Simulation summary

added Sn atom in a-SiCN:H (H content 21 at.%), charge state 0, averaged over cells
functional: r2SCAN
remark: not checked against measurements; the glass is a bond-switching model; the guest binds to a flaw of the glass in some cells; a lower path may be missing; the glass settles at the lowest site, which raises the barrier
barrier for 10 Å migration out of its deepest site: 3.38 eV